DFT results

Within optB88-vdW, a neutral Rh vacancy (next to 8 Rh and 4 V) in VRh6Ga in P4/mmm (32-atom cell, from the pure elements) (remark: doubtful: it includes the strain energy of another functional's geometry) is found to have an E_form of 1.93 eV.
Within GGA-PBEsol, neutral Ga on the B site in Ga₂Ru₂LaB in P4/mmm, No. 123 (24-atom simulation cell, with respect to the elemental phases) is found to have an E_form of 1.91 eV.
Within r²SCAN, neutral Rh on the Mg site in RhMg₂Ca in Cmcm, No. 63 (32-atom simulation cell, with respect to the elemental phases) (remark: doubtful) is found to have an E_form of 0.67 eV.
Within r²SCAN, a neutral vacant Y site (next to 2 P and 3 S) in Y₈P₃S₄ in C2/m, No. 12 (30-atom simulation cell, with respect to the elemental phases) is found to have an E_form of 2.75 eV.
Within SevenNet-0 (machine-learned potential), a neutral N vacancy (site 3 of 3) in B6N3P2As in P3m1 (48-atom cell, from the pure elements) (remark: doubtful: the cell, or its vacuum, may be too small for this result) is found to have an E_form of 1.82 eV.
Neutral W on the Nb site (site 4 of 6) in RhWNb₁₄ in Cmmm, No. 65 (32-atom simulation cell, with respect to the elemental phases) was studied in BEEF-vdW (remark: doubtful: it includes the strain energy of another functional's geometry), where its E_form equals 0.20 eV.
A neutral V vacancy in Ti2VC2 in C2/m (30-atom cell, from the pure elements) was studied in SG4 (remark: doubtful: it includes the strain energy of another functional's geometry), where its E_form equals 4.29 eV.
Within r2SCAN+rVV10, a neutral Al vacancy (12-fold site) in TaNbCo3Al3 in P4mm (32-atom cell, from the pure elements) (remark: doubtful: it includes the strain energy of another functional's geometry) is found to have an E_form of 2.45 eV.